DFT results

rutile SnO2 (P42/mnm), In on Sn's site next to Nb on Sn's site, charge +1, spin 1/2, about Cs symmetry, nucleus: Sn with 6 O at 2.01 to 2.18 Å, 2.18 Å from the atom with the most spin / r2SCAN on HSE06 geometries / spin density integrated over the atom's Voronoi cell: -0.007 electrons
4H-SiC (P63mc), C on Si's site next to F on C's site, 4H polytype, charge 0, spin 1/2, on the hexagonal site of Si and the quasi-cubic site of C, about Cs symmetry, nucleus: Si with 4 C at 1.89 to 1.93 Å, 3.02 Å from the atom with the most spin, mean of 2 alike / DD-PBE0 on HSE06 geometries / spin density integrated over the atom's Voronoi cell: 0.014 electrons
baddeleyite-type HfO<sub>2</sub>, W–H defect pair (W<sub>Hf</sub>–H<sub>i</sub>), charge +1, spin 1, about C1 symmetry, nucleus: W with 7 O at 2.01 to 2.19 Å, part of the defect and with the most spin / HSE06 / spin density integrated over the atom's Voronoi cell: 1.530 electrons / s-projected spin magnetization within the atom's PAW sphere: 0.073 electrons / p-projected spin magnetization within the atom's PAW sphere: 0.006 electrons / d-orbital spin population in the atom's PAW sphere: 1.450 electrons / f-projected spin magnetization within the atom's PAW sphere: 0.001 electrons
ordered Hf<sub>0.5</sub>Zr<sub>0.5</sub>O<sub>2</sub> (#7), La–Si defect pair (La<sub>Zr</sub>–Si<sub>Hf</sub>), polar orthorhombic phase, Hf and Zr in alternate (001) planes, charge 0, spin 1/2, about C1 symmetry, nucleus: La with 8 O at 2.31 to 2.72 Å, part of the defect, 4.41 Å from the atom with the most spin / PBEsol on HSE06 geometries (remark: a lower, rearranged state exists) / spin density integrated over the atom's Voronoi cell: 0.000 electrons
baddeleyite (ZrO<sub>2</sub>), Ru substituting for Zr (Ru<sub>Zr</sub>), charge -1, spin 1/2, about C1 symmetry, nucleus: Zr with 7 O at 2.05 to 2.29 Å, 3.33 Å from the atom with the most spin / DD-PBE0 on HSE06 geometries / spin density integrated over the atom's Voronoi cell: 0.001 electrons
diamond cubic Si (Fd-3m), Ag on Si's site next to interstitial H, charge 0, spin 1, about C3v symmetry, nucleus: Si with 4 Si at 2.35 to 2.36 Å, 5.8 Å from the atom with the most spin, mean of 6 alike / r2SCAN on HSE06 geometries (remark: not fully relaxed) / spin density integrated over the atom's Voronoi cell: 0.016 electrons
diamond (C), substitutional Zr impurity (Zr<sub>C</sub>), charge +1, spin 1/2, about Cs symmetry, nucleus: C with 3 C at 1.46 to 1.53 Å and 1 Zr at 1.90 Å, with the most spin, mean of 2 alike / r2SCAN on HSE06 geometries / spin density integrated over the atom's Voronoi cell: 0.218 electrons
InP, Si–H defect pair (Si<sub>In</sub>–H<sub>i</sub>), charge +1, spin 1/2, about C3v symmetry, nucleus: P with 1 H at 1.58 Å and 3 In at 2.55 Å, with the most spin / DD-PBE0 on HSE06 geometries (remark: this charge is never the stable one) / spin density integrated over the atom's Voronoi cell: 0.287 electrons
hexagonal GeO<sub>2</sub>, Hf–Si defect pair (Hf<sub>Ge</sub>–Si<sub>Ge</sub>), charge +1, spin 1/2, about C1 symmetry, nucleus: Hf with 4 O at 1.90 to 2.10 Å, part of the defect, 2.1 Å from the atom with the most spin / HSE06 (remark: HSE06, which gave the structure, may spread the hole too far) / spin density integrated over the atom's Voronoi cell: -0.017 electrons / s-projected spin magnetization within the atom's PAW sphere: -0.001 electrons / d-orbital spin population in the atom's PAW sphere: -0.018 electrons
hafnon (HfSiO<sub>4</sub>), B–P defect pair (B<sub>Si</sub>–P<sub>Si</sub>), charge -1, spin 1/2, about C1 symmetry, nucleus: Hf with 8 O at 2.11 to 2.27 Å, 3.48 Å from the atom with the most spin / r2SCAN on HSE06 geometries (remark: this charge is never the stable one) / spin density integrated over the atom's Voronoi cell: 0.009 electrons
ZrSiO4 (I41/amd), F on O's site next to interstitial H, charge -1, spin 1/2, about C1 symmetry, nucleus: Zr with 7 O at 2.19 to 2.35 Å and 1 F at 2.30 Å, with the most spin / PBEsol on HSE06 geometries / spin density integrated over the atom's Voronoi cell: 0.494 electrons
β-Si<sub>3</sub>N<sub>4</sub> (#176), C–Ge defect pair (C<sub>Si</sub>–Ge<sub>Si</sub>), charge +1, spin 1/2, about C1 symmetry, nucleus: Si with 4 N at 1.72 to 1.73 Å, 1.72 Å from the atom with the most spin / PBEsol on HSE06 geometries / spin density integrated over the atom's Voronoi cell: 0.011 electrons
Ge, substitutional Cr impurity (Cr<sub>Ge</sub>), at the measured lattice, charge -1, spin 3/2, about C3v symmetry, nucleus: Cr with 4 Ge at 2.45 to 2.46 Å, part of the defect and with the most spin / DD-PBE0 on HSE06 geometries (remark: may be spin-contaminated; sensitive to the k-mesh) / spin density integrated over the atom's Voronoi cell: 3.413 electrons
α-quartz SiO<sub>2</sub>, Sn–Na defect pair (Sn<sub>Si</sub>–Na<sub>i</sub>), charge 0, spin 1/2, about C1 symmetry, nucleus: Sn with 4 O at 1.99 to 2.05 Å, part of the defect and with the most spin / HSE06 / spin density integrated over the atom's Voronoi cell: 0.499 electrons / s-projected spin magnetization within the atom's PAW sphere: 0.297 electrons / p-projected spin magnetization within the atom's PAW sphere: 0.111 electrons / d-orbital spin population in the atom's PAW sphere: 0.029 electrons / f-projected spin magnetization within the atom's PAW sphere: 0.003 electrons
zincblende Si<sub>0.5</sub>Ge<sub>0.5</sub>, Y substituting for Si (Y<sub>Si</sub>), an ordered alloy, charge 0, spin 1/2, about Cs symmetry, nucleus: Si with 4 Ge at 2.37 to 2.42 Å, 2.37 Å from the atom with the most spin, mean of 2 alike / PBEsol on HSE06 geometries (remark: sensitive to the k-mesh) / spin density integrated over the atom's Voronoi cell: 0.016 electrons
hexagonal La2O3 (P-3m1), Ge on La's site next to Y on La's site, charge 0, spin 1/2, about Cs symmetry, nucleus: La with 7 O at 2.38 to 2.78 Å, 3.93 Å from the atom with the most spin, mean of 2 alike / r2SCAN on HSE06 geometries (remark: this charge is never the stable one) / spin density integrated over the atom's Voronoi cell: 0.005 electrons